DFT results

compound & symmetry & system & functional & remark & result \\
\hline
monoclinic O2Zr & - & zirconium monovacancy, spin state with total moment 1 μB for defect charge -3 and 0 μB for defect charge -4 & DD-r2SCAN & one charge is never the lowest (negative U); the carrier changes its orbital on the way; the host also self-traps holes; such barriers missed their lab check, and real ones can be far lower & hole capture barrier from Marcus theory (initial charge state -4) 0.06 eV \\
amorphous In-Ga-O with In:Ga = 2:1 & - & O atom (neighbours In at 2.06 Å (which has 5 O), In at 2.20 Å (6 O), In at 2.27 Å (6 O); 3.36 Å from the defect) at an O vacancy (charge +1; the missing O was bonded to 4 In; nearest metals In at 2.1 Å, In at 2.1 Å, In at 2.4 Å, In at 2.4 Å and Ga at 3.8 Å) & LAK on r2SCAN geometries & not checked against measurements; a learned potential made the glass; it may ionize in a larger cell & oxygen-17 isotropic hyperfine coupling (HFC) -38.0 MHz; ¹⁷O hyperfine principal value (smallest in magnitude) -27.8 MHz; oxygen-17 principal hyperfine parameter A of intermediate magnitude -28.0 MHz; largest-magnitude principal value of the ¹⁷O hyperfine tensor -58.2 MHz \\
model Ru native oxide: disordered RuO2 overlayer on Ru(0001), 3.8 OH per nm² & - & reaction O-[C4H12NSi]* + MoCl5 → O-MoCl4* + [C4H12NSi]Cl at a full inhibitor layer of bis(dimethylamino)dimethylsilane (bound by SiMe2(NMe2)2 + H* → SiC4H12N* + C2H7N; 1.9 per nm²), supercell area 1.57 nm², p_gas = 10 Pa & transition-state theory on optB88-vdW//r2SCAN+rVV10 & not checked against measurements; a structure isn't fully relaxed; an upper limit; from a constrained structure, not a true saddle; its electronic state is in doubt; one patch of a glass that a learned potential made; the adsorbed precursor is ionized, so this holds only at about one per cell; the true top may be higher; with estimated vibrations & log10 of the forward rate constant from the adsorbed state (s⁻¹) at 400 °C -8.9 \\
the gas-phase dissociation CH2NH2 → CH2=NH + H & - & parent molecule: aminomethyl radical & r2SCAN-D4//ωB97X-D3(BJ) & not checked against measurements & bond dissociation energy at 0 K 1.80 eV \\
Sn-doped t-HfO2 (P42/nmc, 25% Sn on cation sites) & - & zero stress, one Hf24Sn8O64 special quasirandom structure (SQS) & r2SCAN meta-GGA & not checked against measurements; the tetragonal cell is distorted, and is tetragonal only on average & min(apc, bpc, cpc) 5.063 angstrom; intermediate pseudocubic lattice constant 5.080 angstrom; long-axis lattice parameter of the pseudocubic cell 5.313 angstrom \\
wurtzite GaN doped with 33.3% Sc on the cation sites & - & (0001)-oriented film at -3% biaxial strain, single Ga32Sc16N48 special quasirandom structure, monodomain & GGA-PBEsol & not checked against measurements & piezoelectric tensor component e33 0.76 C/m²; piezoelectric tensor component e31 -0.65 C/m²; piezoelectric tensor component e15 -0.45 C/m²; effective thin-film piezoelectric coefficient e31,f -0.98 C/m² \\
Y-substituted polar orthorhombic Hf0.5Zr0.5O2 with Y on 6.25% of cation sites, having compensating vacancies on 1.56% and uncompensated vacancies on 1.56% of its O sites & - & zero stress, one Hf15Zr15Y2O62 special quasirandom structure (SQS) & HSE06 hybrid DFT & not checked against measurements & average clamped static dielectric constant 22.9; mean electronic dielectric constant 4.67; ε11^S (static, a = long axis) 19.8; ε22^S (static) 24.0; static k value along the polar c axis at fixed strain 25.0 \\
α-cristobalite SiO2(101) with 4.9 NH2 per nm² & - & band of the antisymmetric C-H stretch of CH3 bonded to N (the lower in wavenumber of 2 such; 3 modes per cell) at the reacting site after the step N-H* + Hf(NEtMe)4 → N-Hf(NEtMe)3* + HNEtMe, 1.6 nm² cell & GGA-PBEsol & not checked against measurements; one of several forms of this termination; the product may have lower forms & per-cell infrared absorption intensity for light polarized normal to the surface 18 km/mol \\
4H-SiC & P63mc & Si on C's site, 4H polytype, charge +1, nearly C3v symmetry & RPBE at r2SCAN's lattice & may depend on the cell's size and k-points & mean Si–Si distance (defect Si to 4 neighbours) 2.178 angstrom \\
Al-Sc compound Al3Sc & Pm-3m & one F atom captured by the Sc monovacancy, F neighboring 3 Al, incl. Sc vacancy formation, μ_F from HF with H2 as product, μ_Sc from pure Sc & RPBE on rescaled r2SCAN geometries & not checked against measurements & energy of solution ΔE_sol (ZPE not included) 2.36 eV; impurity solution energy after r2SCAN zero-point correction 2.30 eV \\
bare Ru(0001) versus methylated amorphous SiO2 (SiOCH model) with 2.8 Si-CH3 per nm² and 1.4 OH per nm² & - & initial uptake of tricarbonyl(2,3-dimethylbutadiene)ruthenium after the inhibitor aniline (100 Pa; a layer with a one-molecule gap in each cell wherever it stays), precursor gas at 10 Pa & transition-state theory on r2SCAN+rVV10 (no better than guessing on published processes) & this method missed its lab check on sticking probabilities; first steps on ideal surfaces, not a film's selectivity; one patch of a glass that a learned potential made; the slab may have a lower form; this approach missed its lab check on selectivity; uptake on Ru(0001) may be too high; uptake on SiOCH is rough & log10 of the uptake selectivity for Ru(0001) over SiOCH (ratio of rates) at 150 °C 13.3 \\
amorphous InGaZnO4 of low density (4.75 g/cm³) & - & O atom (bonded to 2 In and 1 Ga at 1.82 to 2.22 Å) (the higher in coupling of 2 such), defect-free, quenched sample 2 & r2SCAN meta-GGA & such values missed their lab check; a learned potential made the glass & ¹⁷O quadrupole coupling constant (C_Q) 5.41 MHz; electric field gradient asymmetry parameter 0.53 \\
the gas-phase dissociative electron attachment e⁻ + GeH2Me → GeHMe⁻ + H & - & - & CCSD(T)//ωB97X-D3(BJ) & not checked against measurements & thermochemical threshold Eth(0 K) 1.61 eV \\
gas-phase reaction AlMe2(GeH3) → AlMe2 + GeH3 & - & - & CCSD(T)//PBE0-D3(BJ) & not checked against measurements & bond dissociation energy at 298 K (as an enthalpy) 294.3 kJ mol⁻¹ \\
W & Im-3m & - & PBEsol + Boltzmann transport & - & electron mean free path at 295 K, ρλ/ρph 15.7 nm; current-weighted average mean free path of electrons at 295 K 17.6 nm \\
Ba-Sn compound BaSn3 & P6_3/mmc & cell and coordinates from the r²SCAN meta-GGA & HSE06 hybrid DFT & - & average carrier speed at the Fermi level 10.9 ×10⁵ m/s \\